Simulation summary

formula  space group  case  method  remark  phonon thermal conductivity in the a direction inside one 100 nm grain [W/m·K]  κ_L along b in a single 100 nm grain [W/m·K]  grain-interior phonon thermal conductivity parallel to c at 100 nm grain size [W/m·K]
theta-alumina  -  600 K  DFT (r2SCAN)  -  8.8  18  10
BaSrSi  Pnma  at 600 K  DFT (r2SCAN)  -  0.51  0.60  0.56
ZrBa₂Se₂S₂  I4/mmm, No. 139  300 K  r2SCAN+rVV10  -  2.4  2.4  0.95
Cd₂K₂OSe₂  C2/m, No. 12  300 K  r2SCAN+rVV10  -  1.0  1.2  0.70
FePS  Pmn21  at 600 K  DFT (r2SCAN)  metallic, and in good metals electrons carry most of the heat; the lattice part leaves out scattering by electrons, so may be too high  14  16  14
WV₃Se₈  Cm, No. 8  300 K  r2SCAN+rVV10  -  0.91  16  8.0
BaFe₂P₄O₁₄  P1̄, No. 2  600 K  r2SCAN+U  -  1.6  1.6  1.5
ScSbO₄  P2₁/c, No. 14  600 K  DFT (r2SCAN)  -  6.6  6.6  7.6